Cl_C at the Si core of the vacancy-type Frank partial in SiC (silicon carbide) (space group P63mc, No. 186) (4H polytype, b = 1/4[0001], u = ⟨11-20⟩, stacking-fault plane (0001), lowest-energy core model found, linear defect density 1 per 12.3 Å) was studied in DFT (r2SCAN) (remark: this method missed its lab check in Si), where its E_b to the dislocation (E_b > 0 attractive), E_F at midgap, q_core = +1, q_bulk = +3 equals 3.21 eV, its defect–dislocation binding energy for q = +3, positive for attraction equals 1.81 eV and its defect–dislocation binding energy for q = +1, positive for attraction equals 3.77 eV.